Simulation summary

Within r2SCAN+rVV10 on r2SCAN geometries, a single Rb impurity atom in fluorosilicate glass (FSG) (SiOF) with 7% F (+1 charge state, Fermi level at the middle of the gap, averaged over supercells using the most stable site in each) (remark: not checked against measurements; the glass is a bond-switching model) is found to have a dissolution energy relative to bulk Rb of -2.88 eV and a solution energy relative to an isolated Rb atom of -3.71 eV.

The bound vacancy–fluorine pair in Ni [Fm-3m] (ferromagnetic host, fluorine adjacent to 9 nickel atoms, counting the energy to form the vacancy, supplied by HF giving off H2) was studied in RPBE (remark: not checked against measurements), where its solution energy E_sol excluding zero-point energy equals 3.30 eV and its heat of solution with zero-point correction equals 3.21 eV.

One CO2 molecule in amorphous-phase SiO2 (lowest-energy site in one cell, centered 3.09 Å from the nearest atom of the pristine glass, shortest contact C–O 3.06 Å) was studied in r2SCAN+rVV10 (remark: not checked against measurements; a learned potential made the glass), where its solution energy E_sol (gas-phase reference, negative = bound) equals -0.47 eV and its solution-energy zero-point correction ΔE_ZPE equals 0.02 eV.

A F interstitial defect in NZr [Fm-3m] (most favorable position, F surrounded by 4 Zr and 4 N atoms, supplied by HF decomposition with H2 evolution) was studied in PBEsol on rescaled r2SCAN geometries (remark: not checked against measurements), where its solution energy E_sol excluding zero-point energy equals 3.07 eV and its solution energy including r2SCAN zero-point energy equals 3.06 eV.

Mo incorporated on the W sublattice in Si2W [I4/mmm] was studied in RPBE on r2SCAN geometries (remark: not checked against measurements; may not be converged with the cell's size), where its E_sol(Mo), μ_Mo = E_bulk(Mo), μ_W = E_bulk(W) equals -0.48 eV.

Within r2SCAN on r2SCAN+rVV10 geometries, one Ar atom in amorphous-phase Al2O3 (lowest-energy site in one cell, centered 2.48 Å from the nearest atom of the pristine glass, shortest contact Ar–O 2.66 Å) (remark: not checked against measurements; a learned potential made the glass; bonds of the glass change; counted from a lower form of the glass) is found to have a solution energy E_sol (gas-phase reference, negative = bound) of 1.66 eV.

Within r²SCAN, nitrogen trapped by the aluminum vacancy in Al3Ti [I4/mmm] (lowest in energy of the symmetry-distinct Al sites, N coordination: 3 Al + 2 Ti, incl. vacancy formation relative to elemental Al, NH3 reacting to give trapped N and free H2) (remark: not checked against measurements) is found to have a solution energy E_sol excluding zero-point energy of 1.59 eV and a heat of solution with zero-point correction of 1.17 eV.

One NO molecule in Si32C16O48H32 supercell representing OSG (SiCOH) with one CH2 bridge per three oxygen bridges (lowest-energy site in one cell, centered 2.3 Å from the nearest atom of the pristine glass, shortest contact N–H 2.57 Å) was studied in rev-vdW-DF2 on r2SCAN+rVV10 geometries (remark: not checked against measurements; the glass is a bond-switching model; the search can miss sites where the gas takes an electron or reacts), where its solution energy E_sol (gas-phase reference, negative = bound) equals -0.26 eV.

Within r²SCAN, one In atom inserted into a silicon-rich a-SiN:H network containing 13% hydrogen (charge state 0, averaged over the lowest-energy site in each cell) (remark: not checked against measurements; the glass is a bond-switching model; charge or spin leaves the guest in some cells) is found to have a dissolution energy relative to bulk In of 1.65 eV and a solution energy relative to an isolated In atom of -0.74 eV.

Within r²SCAN, a F interstitial defect in Si2Ti [Fddd] (most stable site with zero-point energy, F next to 2 Si and 1 Ti, F taken from F2 gas) (remark: not checked against measurements) is found to have a heat of solution with zero-point correction of -0.15 eV.

Within r2SCAN+rVV10 on rescaled r2SCAN geometries, Cl trapped at a vacancy of Ir in IrAl [Pm-3m] (Cl next to 8 Al and 1 Ir, including the vacancy's formation, Cl taken from Cl2 gas, removed Ir referred to the pure element) (remark: not checked against measurements; the real crystal is probably full of vacancies, unlike this ideal one) is found to have a solution energy E_sol excluding zero-point energy of 4.40 eV and a solution energy including r2SCAN zero-point energy of 4.42 eV.

Within RPBE, the bound vacancy–nitrogen pair in Fe [Im-3m] (ferromagnetic host, nitrogen adjacent to 5 iron atoms, counting the energy to form the vacancy, supplied by NH3 giving off H2) (remark: not checked against measurements) is found to have a solution energy E_sol excluding zero-point energy of 2.43 eV and a heat of solution with zero-point correction of 2.02 eV.